DFT results

formula, symmetry, system, method, result, experiment
Li2TaNbO6, R3, -, r²SCAN, calculated density 6.05 g/cm³; energy relative to competing phases 2 meV per atom; energy of cohesion 6.33 eV/atom, -
NbPt12Ga3, P4/mmm, -, r²SCAN, calculated density 18.12 g/cm³; energy relative to competing phases 2 meV per atom; energy of cohesion 5.74 eV/atom; N(E_F) 0.48 per eV per atom, -
BaMg2N2, P-3m1, -, r²SCAN, calculated density 4.52 g/cm³; energy relative to competing phases 79 meV per atom; energy of cohesion 3.75 eV/atom, -
Ba4Nb3F20, Cc, -, r²SCAN, calculated density 4.55 g/cm³; energy relative to competing phases 41 meV per atom; energy of cohesion 5.39 eV/atom, -
YZrNbO6, P2/c, -, r²SCAN, calculated density 5.70 g/cm³; energy of cohesion 7.23 eV/atom, -
KAg2Se2, P4/mmm, spin polarization neglected, r²SCAN, calculated density 5.47 g/cm³; N(E_F) 0.273 per eV per atom, -
t-BaSnF4, -, -, r2SCAN+U, calculated density 5.28 g/cm³; energy relative to competing phases -26 meV per atom, "density 5.15 g/cm³ (tetragonal, X-ray density)"
Gd4TiO4Se4, C2/m, -, r²SCAN, calculated density 6.85 g/cm³; energy relative to competing phases -17 meV per atom; energy of cohesion 6.14 eV/atom, -
Bi11Sc12SbO36, P1, -, r²SCAN, calculated density 7.11 g/cm³; energy relative to competing phases 36 meV per atom; energy of cohesion 5.52 eV/atom, -
AlPO4, R-3, -, r2SCAN+rVV10, calculated density 2.32 g/cm³; energy relative to competing phases 43 meV per atom; energy of cohesion 5.95 eV/atom, AlPO4 (phase not stated): density 2566 kg/m³ (298 K)
NaLi3Si4O10, C2/m, -, r2SCAN+rVV10, calculated density 2.49 g/cm³; energy relative to competing phases 31 meV per atom; energy of cohesion 5.79 eV/atom, -
Ca3PdSnO6, C2/c, -, r2SCAN+rVV10, calculated density 5.06 g/cm³; energy relative to competing phases 112 meV per atom; energy of cohesion 5.28 eV/atom, -
Cs3AgSn4, P-4m2, -, r2SCAN+rVV10, calculated density 4.68 g/cm³; energy relative to competing phases 48 meV per atom; energy of cohesion 2.74 eV/atom, -
Sr3AlO4F, I4/mcm, -, r2SCAN+rVV10, calculated density 4.92 g/cm³; energy relative to competing phases -31 meV per atom; energy of cohesion 5.83 eV/atom, -
Sr3SnO, P63/mmc, -, r²SCAN, calculated density 4.78 g/cm³; energy relative to competing phases 14 meV per atom; energy of cohesion 3.98 eV/atom, "Sr3SnO (perovskite type, Pm-3m): density 4.78 g/cm³"
ThNb2C3, Immm, -, PBEsol, calculated density 9.17 g/cm³; energy relative to competing phases 17 meV per atom; N(E_F) 0.28 per eV per atom, -
Cu8PdO9, C2/c, -, HSE06, calculated density 6.35 g/cm³; energy relative to competing phases -2 meV per atom, -
RbScHf2Se6, P-31m, -, r²SCAN, calculated density 4.93 g/cm³; energy relative to competing phases -27 meV per atom; energy of cohesion 4.99 eV/atom, -
Zr12CdTlC6Te4, Amm2, -, r²SCAN, calculated density 7.56 g/cm³; energy relative to competing phases 32 meV per atom; energy of cohesion 6.16 eV/atom; N(E_F) 0.34 per eV per atom, -
ThNiIrGa2, P4/nmm, -, r²SCAN, calculated density 11.80 g/cm³; energy of cohesion 5.42 eV/atom; N(E_F) 0.671 per eV per atom, -
Ti3Ru6AlSi2, C2/m, -, r²SCAN, calculated density 8.57 g/cm³; energy relative to competing phases -5 meV per atom; energy of cohesion 6.33 eV/atom; N(E_F) 0.44 per eV per atom, -
VIr3, P63/mmc, -, r²SCAN, calculated density 18.92 g/cm³; energy relative to competing phases -99 meV per atom; energy of cohesion 7.04 eV/atom; N(E_F) 0.35 per eV per atom, -
Pd16In8Ga8H, Amm2, no spin, r²SCAN, calculated density 9.57 g/cm³; energy of cohesion 3.91 eV/atom; N(E_F) 0.254 per eV per atom, -
Mg8WO4(SO4)7, Cm, -, r2SCAN0, calculated density 3.46 g/cm³; energy relative to competing phases 17 meV per atom, -
BaZr4N6, C2/c, -, r²SCAN, calculated density 5.68 g/cm³; energy of cohesion 6.61 eV/atom, -
Au, Fm-3m, -, r²SCAN, calculated density 18.65 g/cm³; energy of cohesion 3.42 eV/atom; N(E_F) 0.268 per eV per atom, "density 19.3 g/cm³ (fc cubic, 293 K), cohesive energy 3.81 eV per atom (0 K)"
Li4MgZn11In20Te8Se36, C2, -, r2SCAN+rVV10, calculated density 5.17 g/cm³; energy relative to competing phases 48 meV per atom; energy of cohesion 3.17 eV/atom, -
Ta14N14H, P-6, -, r²SCAN, calculated density 14.52 g/cm³; energy of cohesion 7.47 eV/atom; N(E_F) 0.431 per eV per atom, -
Ta3SnC2S2, R-3m, -, r²SCAN, calculated density 10.00 g/cm³; energy of cohesion 6.83 eV/atom; N(E_F) 0.248 per eV per atom, -
Sc2In(AsO4)3, Imma, -, r²SCAN, calculated density 4.89 g/cm³; energy relative to competing phases 12 meV per atom; energy of cohesion 5.12 eV/atom, -
Mg2RhGa, Fm-3m, -, r²SCAN, calculated density 5.76 g/cm³; energy relative to competing phases 174 meV per atom; energy of cohesion 3.25 eV/atom; N(E_F) 0.37 per eV per atom, -
TlDy4In3Se8, R-3m, -, r2SCAN+rVV10, calculated density 6.79 g/cm³; energy relative to competing phases 28 meV per atom, -